| formula | symmetry | system | functional | remark | result |
|---|---|---|---|---|---|
| Rh⁻ formation from gaseous Rh(SiH3) by electron attachment with loss of neutral SiH3 | - | - | ωB97M-V//ωB97X-D3(BJ) | not checked against measurements; an atom's spin-orbit lowering may be too small | thermochemical threshold at 0 K 1.91 eV |
| Ni(111) with adsorbed NH | - | - | rev-vdW-DF2 | - | closest N(ads)–Ni(surf) contact 1.82 Å; r(N–H) within the adsorbate 1.03 Å |
| bixbyite In2O3 | Ia-3 | Si on In's site, in its lowest form at each charge | DD-r2SCAN | not checked against measurements | minimum principal component of the elastic dipole tensor, charge state +1, Fermi level at the valence band maximum (positive for expansion) -19.6 eV; intermediate principal double-force moment of the defect (elastic dipole, positive = expansive), charge +1, Fermi level at the top of the valence band -19.6 eV; largest elastic dipole eigenvalue at charge +1, Fermi energy at the valence-band maximum (positive if the lattice expands) -14.8 eV |
| gaseous Rh(NMe2)2 | - | name: bis(dimethylamido)rhodium | ωB97M-V//ωB97X-D3(BJ) | - | ground-state 2S + 1 value 2 |